First-principles data

crystal  case  method  remark  result
gas-phase dissociative ionization e⁻ + W(vinyl)F5 → W(vinyl)F4 + F⁺ + 2 e⁻  -  r2SCAN-D4//ωB97X-D3(BJ)  not checked against measurements  Eth (thermochemical, 0 K) 22.05 eV
amorphous InZnO_x (In/Zn = 2/1)  H atom (neighbours In at 1.81 Å (which has 4 O), In at 2.02 Å (3 O); nearest O at 2.45 and 2.69 Å) at an O vacancy holding one H (charge 0; as H on metal; the missing O was bonded to 3 In; nearest metals In at 1.7 Å, Zn at 2.4 Å, In at 2.5 Å, Zn at 2.5 Å and Zn at 3.2 Å)  r2SCAN  a learned potential made the glass; the structure isn't a minimum in HSE06; it may ionize in a larger cell; this form is never the stable one in HSE06  s-orbital spin population in the atom's PAW sphere 0.048 electrons